DFT results

When a (100)-oriented slab of HfRhSi (ca. 13 Å thick, outermost hafnium exchanged for zirconium) is calculated with HISS, the E_vac − EF is 2.55 eV.

We ran HSE06 on CrFeSi (1 1 0) (F-43m, cubic) (t_film = 16.8 Å) and found that its theoretical bandgap is 0.00 eV.

When Ca4Bi2AsPO12 (Cm) is calculated with PBEsol (remark: doubtful: two programs disagree under PBEsol), the hole eff. mass (directional harmonic avg.) is 8.023 m0.

When TiNb2Ga4 (1 0 1) (I4/mmm, tetragonal) (t_film = 4.2 Å) is calculated with r2SCAN, the γ_surf is 1.51 J/m².

We ran HSE06 on GaAlBAs3 (Cm) and found that its theoretical minimum vertical band gap is 1.690 eV and its hole eff. mass (directional harmonic avg.) is 0.208 m0.

We ran HISS on Cd2Hg3S3Se2 (Imm2) and found that its theoretical bandgap is 1.10 eV.

We ran HSE06 on a neutral v_N center (next to 2 Al and 4 Sc) in YSc3Al2N6 (C2/m, monoclinic) (36 atoms/cell) and found that its theoretical widest band gap in the vicinity of the Fermi level is 0.637 eV and its theoretical gap between the highest occupied and lowest unoccupied levels is 0.000 eV.

We ran HSE06+D3(BJ) on a nanosheet of AcFBrI (R3m, rhombohedral) (1-layer) and found that its electron band mass is 0.54 m0.

When RuOsTe4 (1 1 0) (P2/m, monoclinic) (t_film = 9.6 Å) is calculated with SG4, the VBM depth below vacuum is 4.41 eV.

We ran PBEsol on Ir4CuPd3 (C222) and found that its density of states within about 0.4 eV of the Fermi energy is 1.013 states/eV per atom, its G_VRH is 125.5 GPa, its Hill Young's modulus EH is 329.2 GPa, its largest normal-mode wavenumber at the simulation cell's Brillouin-zone center is 251.6 cm-1, its ΔE_mix vs. I41/amd IrCu and I41/amd IrPd is -12.01 meV/atom and its Poisson's ratio νH in the Hill approximation is 0.312.

We ran MS2 on Mg2Pb3S4Se (C2/m, monoclinic) and found that its theoretical widest band gap in the vicinity of the Fermi level is 0.530 eV and its theoretical gap between the highest occupied and lowest unoccupied levels is 0.530 eV.

We ran r2SCAN on the (11-20) surface of BaMg2Zn2Ge2 (R-3m) (4.5 Å film) and found that its VBM depth below vacuum is 3.46 eV.

When FrICl2 (10-10) (R-3m, rhombohedral) (t_film = 10.9 Å) is calculated with LAK (remark: doubtful: it includes the strain energy of another functional's geometry), the γ_surf is 0.17 J/m².

We ran HSEsol on Ca2Cu2Ga (0 1 0) (C2/c, monoclinic) (t_film = 5.6 Å) (remark: doubtful: it includes the strain energy of another functional's geometry) and found that its γ_surf is 0.88 J/m².

We ran MACE-MPA-0 (machine-learned potential) on Zr3FeCo2Ga3 (P-62m, hexagonal) and found that its G_VRH is 52.95 GPa, its Hill Young's modulus EH is 140.7 GPa, its C11 is 212.5 GPa, its C12 is 103.0 GPa, its C13 is 117.0 GPa and its C33 is 150.6 GPa.

We ran PET-OMat-S (machine-learned potential) on IrNi5 (0 1 0) (Amm2, orthorhombic) (t_film = 6.4 Å) and found that its γ_surf is 2.37 J/m².